{"formula": "a-Ga-Zn-O (cation ratio Ga:Zn = 2:1)", "case": "O atom (bonded to 2 Ga and 1 Zn; 3.35 Å from the defect) at an O vacancy (charge +2; the missing O was bonded to 2 Ga and 1 Zn; nearest metals Ga at 1.9 Å, Ga at 2.1 Å, Zn at 2.5 Å, Ga at 3.4 Å and Ga at 3.5 Å)", "xc": "r2SCAN meta-GGA", "remark": "such values missed their lab check; a learned potential made the glass", "quadrupole coupling C_Q of ¹⁷O [MHz]": 6.09, "field-gradient asymmetry η": 0.29}
{"formula": "a-In-Zn-O (cation ratio In:Zn = 1:2)", "case": "O atom (bonded to 1 In and 3 Zn; 3.37 Å from the defect) at an O vacancy (charge 0; the missing O was bonded to 1 In and 3 Zn; nearest metals Zn at 1.7 Å, In at 2.4 Å, Zn at 2.4 Å, Zn at 2.7 Å and Zn at 3.0 Å)", "xc": "HSE06 on r²SCAN geometries", "remark": "such values missed their lab check; a learned potential made the glass", "quadrupole coupling C_Q of ¹⁷O [MHz]": -2.09}
{"formula": "a-In-Ga-O (cation ratio In:Ga = 2:1)", "case": "O atom (bonded to 1 In and 2 Ga; 2.57 Å from the defect) at an O vacancy holding one H (charge -1; as H on metal; the missing O was bonded to 2 In and 2 Ga; nearest metals In at 1.6 Å, In at 2.0 Å, Ga at 2.2 Å, Ga at 3.0 Å and Ga at 3.3 Å)", "xc": "HSE06 on r²SCAN geometries", "remark": "such values missed their lab check; a learned potential made the glass; it may ionize in a larger cell; metals trap two of the electrons, and in HSE06 such forms are almost never as stable as charge +1; includes a lasting rearrangement of the glass", "quadrupole coupling C_Q of ¹⁷O [MHz]": -4.98}
{"formula": "amorphous In2O3", "case": "O atom (bonded to 4 In at 2.14 to 2.29 Å) (the higher in coupling of 2 such), defect-free, quenched sample 5", "xc": "LAK on r²SCAN geometries", "remark": "such values missed their lab check; a learned potential made the glass", "quadrupole coupling C_Q of ¹⁷O [MHz]": 1.94}
{"formula": "amorphous In-Ga-Zn-O (In:Ga:Zn = 1:2:1)", "case": "O atom (bonded to 1 In and 2 Ga at 1.82 to 2.10 Å) (the 3rd highest in coupling of 3 such), defect-free, melt-quenched sample 5", "xc": "r²SCAN with semicore states", "remark": "such values missed their lab check; a learned potential made the glass", "quadrupole coupling C_Q of ¹⁷O [MHz]": 3.91}
{"formula": "amorphous In-Ga-Zn-O (In:Ga:Zn = 2:3:1)", "case": "O atom (of a hydroxyl; neighbours Zn at 1.97 Å (which has 4 O), In at 2.14 Å (5 O), In at 2.55 Å (6 O); H at 0.974 Å; 0.97 Å from the defect) at interstitial H (charge +1; as a hydroxyl; nearest metals Zn at 2.3 Å, Ga at 2.6 Å, In at 2.6 Å, In at 2.7 Å and Ga at 2.9 Å)", "xc": "LAK on r²SCAN geometries", "remark": "such values missed their lab check; a learned potential made the glass", "quadrupole coupling C_Q of ¹⁷O [MHz]": -4.66, "field-gradient asymmetry η": 0.57}
{"formula": "amorphous Ga2O3 (a-Ga2O3)", "case": "O atom (bonded to 3 Ga at 1.79 to 1.92 Å), defect-free, melt-quenched sample 5", "xc": "r²SCAN with semicore states", "remark": "such values missed their lab check; a learned potential made the glass", "quadrupole coupling C_Q of ¹⁷O [MHz]": 4.54}
{"formula": "amorphous In-Ga-Zn-O (In:Ga:Zn = 5:1:6)", "case": "O atom (bonded to 1 In and 3 Zn at 1.90 to 2.32 Å), defect-free, melt-quenched sample 5", "xc": "r²SCAN with semicore states", "remark": "such values missed their lab check; a learned potential made the glass", "quadrupole coupling C_Q of ¹⁷O [MHz]": -2.04}